First-principles data

When monoclinic Na3PO4 [P21/m, no. 11] is calculated with a learned potential, harmonic, on a structure that the potential relaxed and DFT didn't, the frequency of the softest zone-centre optic mode with a machine-learning interatomic potential (negative when imaginary) is 64 1/cm, the highest zone-centre mode wavenumber from an ML force field neglecting LO/TO splitting is 1095 1/cm, the phonon ω_min over cell-doubling q (ML potential, < 0 if imaginary) is 26 1/cm, the largest imaginary phonon frequency from a machine-learning potential (given as negative, 0 if none) is 0 1/cm, the upper limit of the phonon spectrum predicted by an ML potential is 1140 1/cm and the average phonon frequency from a machine-learning interatomic potential is 401 1/cm. We ran r²SCAN on monoclinic Li10Sc3TeBr17 [P2/m, no. 10] and found that its theoretical density is 3.64 g/cm³, its ΔE vs. competing phases is 21 meV per atom and its cohesive energy is 3.47 eV atom⁻¹. When NaSnI3 [Imm2] is calculated with r2SCAN+rVV10, the ΔE vs. competing phases is 26 meV per atom. We ran r²SCAN on trigonal ScNiPH [P3m1, no. 156] and found that its average volume per atom is 11 Å³ per atom.